First-principles data

| Crystal | Theory | Remark | ZPE-uncorrected reaction energy (electronic energies only) [eV] | Reaction free energy at 200 °C with each gas at 1 bar [eV] | Reaction free energy at 300 °C with each gas at 1 bar [eV] | Reaction free energy at 400 °C with each gas at 1 bar [eV] |
|---|---|---|---|---|---|---|
| reaction 2 MoOF4(g) + B2H6(g) → Mo(s) + MoO2F2(g) + 2 BF3(g) + 3 H2(g) | optB88-vdW//rev-vdW-DF2 | this method missed its lab check, putting depositions too far uphill | -4.01 | -6.05 | -6.41 | -6.77 |
| reaction Ru(C2H5)Cp(CO)2(g) + 6 H2(g) + NH3(g) → Ru(s) + HCN(g) + 2 CO(g) + 6 CH4(g) | rev-vdW-DF2 | this method missed its lab check, putting depositions too far uphill | -2.48 | -3.04 | -3.28 | -3.49 |